{"compound": "Rb2TeAt6", "space_group": "I4/m", "system": "(101) facet, 20.2 Å thick layer", "method": "GGA-PBEsol", "ionization potential (IP) [eV]": 5.32}
{"compound": "Ag2HgSnS3Te", "space_group": "Cm", "system": "(010) facet, 4.1 Å thick layer", "method": "BEEF-vdW", "ionization potential (IP) [eV]": 5.99}
{"compound": "Zr3S2Se3Te", "system": "sheet", "method": "vdW-DF3-opt2", "ionization potential (IP) [eV]": 5.40}
{"compound": "MgZrN2", "system": "(001) film, about 11 Å thick ({11-20} on the underlying hexagonal axes)", "method": "LDA", "ionization potential (IP) [eV]": 3.68}
{"compound": "Ca3W2N6", "space_group": "I4/mmm", "system": "(101) facet, 3.8 Å thick layer", "method": "LDA", "ionization potential (IP) [eV]": 4.65}
{"compound": "Mo3S3SeTe2", "space_group": "Cm", "system": "2D form, 1 ML", "method": "HSE12s", "remark": "doubtful", "ionization potential (IP) [eV]": 5.22}
{"compound": "BaCuAs", "space_group": "P213", "system": "(001) surface, 16.5 Å film", "method": "r²SCAN", "ionization potential (IP) [eV]": 2.86}
{"compound": "CdInAsS", "space_group": "R3m", "system": "(11-20) facet, 12.7 Å thick layer", "method": "LDA", "ionization potential (IP) [eV]": 5.49}
{"compound": "Mg2CdZnO4", "space_group": "I-42m", "system": "(100) facet, 4.7 Å thick layer", "method": "GGA-PBEsol", "ionization potential (IP) [eV]": 5.91}
{"compound": "W3MoS4Te4", "system": "point defect Se_S (site 2 of 2) in a sheet, 1 of 12 replaced", "method": "GGA-PBEsol", "ionization potential (IP) [eV]": 5.06}
{"compound": "CdHgOSe", "space_group": "Pca21", "system": "(100) facet, 13.4 Å thick layer", "method": "LDA", "ionization potential (IP) [eV]": 5.61}
{"compound": "SrBi2O6", "space_group": "P-31m", "system": "(11-20) facet, 11.2 Å thick layer", "method": "optB88-vdW", "ionization potential (IP) [eV]": 7.23}
{"compound": "Fe2Ga2S5", "space_group": "P-3m1", "system": "2D form, 2 monolayers", "method": "HSE", "remark": "not the ground state; doubtful: the cells may be in different spin or electronic states, so their differences needn't come from the stated change", "ionization potential (IP) [eV]": 4.95}
{"compound": "orthorhombic antiperovskite Ba3GeO", "system": "(100) facet, 3.8 Å thick layer", "method": "r2SCAN+rVV10", "ionization potential (IP) [eV]": 2.19}
{"compound": "V2AgO6", "space_group": "P-1", "system": "(110) surface, 9.9 Å film", "method": "HSE", "ionization potential (IP) [eV]": 7.85}
{"compound": "Cd2Hg2ZnSe5", "space_group": "I-4m2", "system": "(100) facet, 8.5 Å thick layer", "method": "r²SCAN", "ionization potential (IP) [eV]": 5.68}
{"compound": "Ba3ZnN2O", "space_group": "P4/mmm", "system": "(110) facet, 14.4 Å thick layer", "method": "r2SCAN+SOC", "ionization potential (IP) [eV]": 2.42}
{"compound": "NaSrBi", "system": "(10-10) thin film, ~7 Å thick, indexed on the ordered crystal's axes, outermost Sr replaced by Ba", "method": "EV93", "ionization potential (IP) [eV]": 2.47}
{"compound": "AuGaSe2", "space_group": "I-42m", "system": "(101) facet, 15.4 Å thick layer", "method": "WC", "ionization potential (IP) [eV]": 5.84}
{"compound": "alpha-Sn", "space_group": "Fd-3m", "system": "(311) surface, 5.9 Å film, hydrogen-capped", "method": "LDA", "ionization potential (IP) [eV]": 5.03}
{"compound": "ZnPbF6", "space_group": "R-3", "system": "(10-10) facet, 7.6 Å thick layer", "method": "vdW-DF3-opt2", "ionization potential (IP) [eV]": 8.76}
{"compound": "Sb2SSe2", "space_group": "R-3m", "system": "2D form, 2 monolayers", "method": "r2SCAN+D4", "ionization potential (IP) [eV]": 5.37}
{"compound": "KLiPdCl6", "space_group": "P312", "system": "(11-20) facet, 9.4 Å thick layer", "method": "r²SCAN", "ionization potential (IP) [eV]": 7.49}
{"compound": "gallium niobate", "space_group": "Pnc2", "system": "(010) facet, 4.7 Å thick layer", "method": "GGA-PBEsol", "ionization potential (IP) [eV]": 8.67}
{"compound": "Mg2HgZnTe4", "space_group": "P3m1", "system": "(11-20) surface, 4.5 Å film", "method": "GGA-PBEsol", "ionization potential (IP) [eV]": 5.68}
{"compound": "Rb2Te5", "space_group": "C2/m", "system": "(110) facet, 20.2 Å thick layer", "method": "GGA-PBEsol", "ionization potential (IP) [eV]": 3.56}
{"compound": "Sn2HfSiO6", "space_group": "R3", "system": "2D form, 1 ML", "method": "r²SCAN", "ionization potential (IP) [eV]": 5.86}
{"compound": "Hg2Zn2STe3", "space_group": "Cm", "system": "(010) surface, 8.7 Å film", "method": "HSE12", "ionization potential (IP) [eV]": 5.98}
{"compound": "Ti2FePtSb2", "space_group": "I-42d", "system": "(110) surface, 8.5 Å film", "method": "LDA", "ionization potential (IP) [eV]": 4.39}
{"compound": "ordered MgSe0.5Te0.5", "space_group": "R-3m", "system": "(11-20) facet, 12.1 Å thick layer", "method": "GGA-PBEsol", "ionization potential (IP) [eV]": 4.85}
{"compound": "CsRbBr2F2", "space_group": "I4mm", "system": "(100) facet, 4.2 Å thick layer", "method": "GGA-PBEsol", "ionization potential (IP) [eV]": 4.95}
{"compound": "ordered PbS0.6Te0.4", "space_group": "R-3m", "system": "(010) facet, 4.3 Å thick layer", "method": "HSE", "ionization potential (IP) [eV]": 4.96}